Simulation summary

With r²SCAN, we obtain for the Pb_Ta defect in orthorhombic tantalum(V) nitride (site 8f (6 × N, mean bond length 2.09 Å)) a d_min(Pb–N), q = +3 of 2.11 Å, a Pb displacement from the ideal lattice site, charge state +3 of 1.73 Å, a d_min(Pb–N), q = -1 of 2.06 Å, a Pb displacement from the ideal lattice site, charge state -1 of 0.14 Å, a d_min(Pb–N), q = -3 of 2.16 Å and a Pb displacement from the ideal lattice site, charge state -3 of 0.28 Å.
With HSE06, we obtain for the Re_Li defect in rhombohedral lithium niobate (space group R3c, No. 161) (remark: a charge may not be stable) a zero-phonon line for hole capture in charge state +3 of 2.60 eV, a structural relaxation energy after a defect of charge +3 captures a hole of 1.21 eV, an average phonon energy ⟨ħω⟩ for hole trapping at a defect of charge +3 of 73 meV, a lower-bound estimate of the Huang–Rhys parameter S for hole trapping in charge state +3 of 16.7, a classical activation energy for non-radiative capture of a hole by the defect with charge +3 of 0.40 eV and an emission peak energy for radiative hole capture in charge state +3 of 1.39 eV.